We ran r²SCAN on copper monotelluride/SiGe (100) and found that its interfacial energy is 0.15 J m-2.